{"compound": "amorphous phase of In-Ga-Zn-O with 2:2:1 cation stoichiometry", "system": "O atom (bonded to 1 In, 2 Ga and 1 Zn at 1.87 to 2.23 Å), undefected host, quenched structure no. 4", "method": "HSE06 on r²SCAN geometries", "remark": "such values missed their lab check; a learned potential made the glass", "quadrupole coupling C_Q of ¹⁷O [MHz]": 3.39}
{"compound": "non-crystalline InGaZnO4", "system": "O atom (bonded to 2 Ga and 1 Zn at 1.83 to 1.95 Å), undefected host, quenched structure no. 1", "method": "LAK on r²SCAN geometries", "remark": "such values missed their lab check; a learned potential made the glass", "quadrupole coupling C_Q of ¹⁷O [MHz]": 4.68}
{"compound": "amorphous oxide of In and Zn in the atomic ratio 1:3", "system": "O atom (bonded to 4 Zn at 1.93 to 2.03 Å), undefected host, quenched structure no. 3", "method": "DFT-r2SCAN", "remark": "such values missed their lab check; a learned potential made the glass", "quadrupole coupling C_Q of ¹⁷O [MHz]": 2.66, "field-gradient asymmetry η": 0.14}
{"compound": "amorphous phase of In-Ga-Zn-O with 2:1:1 cation stoichiometry", "system": "O atom (bonded to 3 In and 1 Ga; to 3 In without the defect; 2.67 Å from the defect) at interstitial H (charge -1; as H on metal; nearest metals In at 1.9 Å, In at 1.9 Å, In at 2.9 Å, Zn at 3.3 Å and Ga at 3.4 Å)", "method": "DFT-r2SCAN", "remark": "such values missed their lab check; a learned potential made the glass; usually not the lowest form at this charge", "quadrupole coupling C_Q of ¹⁷O [MHz]": 3.95, "field-gradient asymmetry η": 0.43}
{"compound": "amorphous oxide of Ga and Zn in the atomic ratio 5:1", "system": "O atom (bonded to 3 Ga; 3.07 Å from the defect) at interstitial H (charge -1; as H on metal; nearest metals Ga at 1.5 Å, Ga at 2.0 Å, Ga at 3.2 Å, Zn at 3.3 Å and Ga at 3.6 Å)", "method": "LAK on r²SCAN geometries", "remark": "such values missed their lab check; a learned potential made the glass; usually not the lowest form at this charge; includes a lasting rearrangement of the glass", "quadrupole coupling C_Q of ¹⁷O [MHz]": 3.96}
{"compound": "amorphous oxide of In and Zn in the atomic ratio 1:1", "system": "O atom (bonded to 2 In and 1 Zn; to 3 In and 1 Zn without the defect; 3.63 Å from the defect) at an O vacancy holding one H (charge -1; as H on metal; the missing O was bonded to 2 In and 1 Zn; nearest metals In at 1.6 Å, In at 1.8 Å, Zn at 2.3 Å, In at 3.2 Å and In at 3.3 Å)", "method": "HSE06 on r²SCAN geometries", "remark": "such values missed their lab check; a learned potential made the glass; the structure isn't a minimum in HSE06; it may ionize in a larger cell; metals trap two of the electrons, and in HSE06 such forms are almost never as stable as charge +1; the sign means little, as η is near 1", "quadrupole coupling C_Q of ¹⁷O [MHz]": -3.64}
{"compound": "amorphous oxide of In and Ga in the atomic ratio 1:5", "system": "O atom (bonded to 3 Ga; 2.75 Å from the defect) (the lower in coupling of 2 such) at an O vacancy holding one H (charge -1; as H on metal; the missing O was bonded to 3 Ga; nearest metals Ga at 1.6 Å, In at 1.8 Å, Ga at 2.1 Å, Ga at 3.1 Å and Ga at 3.4 Å)", "method": "HSE06 on r²SCAN geometries", "remark": "such values missed their lab check; a learned potential made the glass; metals trap two of the electrons, and in HSE06 such forms are almost never as stable as charge +1", "quadrupole coupling C_Q of ¹⁷O [MHz]": 4.96}
{"compound": "amorphous phase of In-Ga-Zn-O with 2:1:2 cation stoichiometry", "system": "O atom (bonded to 2 In and 1 Zn; 3.86 Å from the defect) at interstitial H (charge -1; as a hydroxyl; nearest metals Zn at 2.3 Å, Ga at 2.5 Å, Ga at 2.5 Å, Zn at 2.6 Å and Zn at 2.8 Å)", "method": "DFT-r2SCAN", "remark": "such values missed their lab check; a learned potential made the glass; metals trap two of the electrons, and in HSE06 such forms are almost never as stable as charge +1", "quadrupole coupling C_Q of ¹⁷O [MHz]": 4.79, "field-gradient asymmetry η": 0.43}